[r2SCAN+rVV10] one He atom on free-standing monolayer 1H-MoS2 with a hole of one ring (three Mo and three S columns), physisorbed: distance from the sheet's mid-plane = 3.61 Å, lateral distance from the defect's centre = 0.12 Å, Bader charge of He = 0.00 e, shortest distance from the guest He to the sheet's S = 3.97 Å, largest displacement of an atom of the sheet = 0.01 Å, net spin moment = 0.00 μB
[HSE06-D3(BJ)//r2SCAN+rVV10 with a CCSD(T) cluster correction] otherwise hydrogen-terminated Si(110) surface, reaction GeCl3* + H* → GeCl2* + HCl(g) (elimination from an adsorbed fragment; the group's Cl leaves with the other site's H) at two bonded surface atoms (Si-GeCl3 and Si-H), in-plane supercell area of 1.25 nm² (remark: not checked against measurements; the saddle may be that of another motion): activation barrier = 2.66 eV, reverse barrier (from the adsorbed products) = 0.54 eV
[transition-state theory with Eckart tunneling on CCSD(T)//ωB97X-D3(BJ)] the gas-phase protolysis MoCl5 + PH3 → Mo(PH2)Cl4 + HCl (remark: the same calculation in ωB97M-V missed its lab check on rates; its basis overbinds saddles with such heavy atoms, so the barrier is probably too low): log10 of the rate constant in cm³ molecule⁻¹ s⁻¹ (100 °C, high-pressure limit) = -22.1, log10 of the rate constant in cm³ molecule⁻¹ s⁻¹ (200 °C, high-pressure limit) = -20.4, log10 of the rate constant in cm³ molecule⁻¹ s⁻¹ (300 °C, high-pressure limit) = -19.2, log10 of the rate constant in cm³ molecule⁻¹ s⁻¹ (400 °C, high-pressure limit) = -18.4
[DD-r2SCAN] monoclinic hafnium dioxide in P21/c, substitutional S impurity at the O site adjacent to the H interstitial, O site surrounded by 3 Hf atoms averaging 2.08 Å away, m_tot(q = +2) = 1 μB, m_tot(q = +1) = 0 μB (remark: it has rearranged away from the named sites; one charge is never the lowest (negative U); such values missed their lab check): emission width at 0 K (electron capture at charge +2) = 0.63 eV
[PBEsol on HSE06 geometries] C-type yttrium(III) oxide, substitutional Al impurity at the Y site adjacent to a substitutional Ca impurity at the Y site, charge 0, spin 1/2, on the Y site with 6 O at a mean 2.28 Å and the Y site with 6 O at a mean 2.28 Å, about C1 symmetry, nucleus: Al with 4 O at 1.83 to 1.88 Å, part of the defect, 2.86 Å from the atom with the most spin (remark: a lower, rearranged state exists): quadrupole coupling eQVzz/h of ²⁷Al = -4.00 MHz, net spin on the atom (in its Voronoi cell) = -0.005 electrons
[rev-vdW-DF2] reaction Mo(PhMe)2* → Mo(cyclo[C(CH2)CHCHCHCHCH])(PhMe)* + H* on Mo(110) precovered with 9.1 H per nm², in-plane cell area 1.75 nm²: C-H distance in the transition state (breaking bond) = 1.46 Å, magnitude of the transition state's imaginary frequency (rigid slab) = 923 cm-1, net Bader charge on the adsorbate in the transition state = -0.76 e, zero-point correction to the forward barrier = -0.16 eV
[HSE06 on r2SCAN geometries] amorphous InGaZnO4 (cooled at 270 K/ps), O atom (bonded to 1 In, 1 Ga and 1 Zn; 3.92 Å from the defect) at an O vacancy with one H 4.0 Å away (charge -1; as H on metal; the missing O was bonded to 2 In and 1 Ga; the metals nearest to the vacant site are Zn at 1.7 Å, In at 2.0 Å, In at 2.5 Å, Zn at 3.0 Å and Ga at 3.5 Å) (remark: such values missed their lab check; a learned potential made the glass; it may ionize in a larger cell; metals trap two of the electrons, and in HSE06 such forms are almost never as stable as charge +1): quadrupole coupling C_Q of ¹⁷O = 4.35 MHz
[r2SCAN+rVV10] short-circuited TiC(111)/Zn0.67Mg0.33O(0001)/TiC(111) capacitor with a wurtzite film and Ti-terminated electrodes, 8 cation planes thick, ordered alloy with zigzag chains of the rarer cation, rock-salt TiC strained to fit the film, single domain, at the interface that the polarization points toward (remark: not checked against measurements; the electrode is strained by up to 6.1%; an interface reacted): distance from the film's outermost cations to the electrode's first plane = 2.82 Å, buckling of the electrode's first plane = 0.01 Å, Bader charge of the nearer half of the electrode = 8.64 e/nm², mean Bader charge of the film's outermost O = -1.41 e, greatest height of the film's O beyond its outermost cations = 1.82 Å
[B3LYP-D4/C-PCM with no outer waters] [GeF(OH)2]⁻ in aqueous solution, S = 0 state in trigonal-pyramidal geometry: O-H bond length of the most positive H = 0.970 Å, zero-point energy = 69.7 kJ/mol, coordination number of Ge = 3
[HSE06 hybrid DFT] boron nitride (BN) in F-43m, substitutional C impurity at the N site adjacent to a N-site vacancy, charge -1, spin 1/2, about Cs symmetry, nucleus: B with 2 N at 1.53 to 1.54 Å and 1 C at 1.56 Å, 2.53 Å from the atom with the most spin: quadrupole coupling eQVzz/h of ¹¹B = 2.45 MHz, field-gradient asymmetry η = 0.83, net spin on the atom (in its Voronoi cell) = 0.126 electrons, net s spin on the atom (in its PAW sphere) = 0.015 electrons, net p spin on the atom (in its PAW sphere) = 0.052 electrons
[RPBE ΔSCF on r2SCAN+rVV10 geometries] bare TiSi2 (001) substrate (C54 phase), C atom (in C3H8N; bonded to 3 H and C) of reacted Ti(NEtMe)4 (split into C9H24N3Ti (on Si and Ti) and C3H8N (on Ti)), adsorbate coverage of 0.64 per nm² (remark: not checked against measurements; the thin slab distorts; the surface is metastable, as it has a lower form; other products may be lower): core-level C 1s binding-energy shift (relative to C bonded to 3 H and C in gaseous Ti(NEtMe)4, after adding the adsorbate-free surface's work function) = -1.38 eV
[HSE06 hybrid DFT] HfSiO4 in I41/amd, F on O's site next to P on Si's site, charge +1, spin 1/2, about Cs symmetry, nucleus: F with 2 Hf at 2.08 to 2.22 Å and 1 O at 2.38 Å, part of the defect, 2.62 Å from the atom with the most spin (remark: this charge is never the stable one; in a test radical the isotropic part was over 25% off the all-electron value): isotropic ¹⁹F hyperfine coupling a = 0.24 MHz, axial ¹⁹F hyperfine coupling b (A∥ = a + 2b) = 2.10 MHz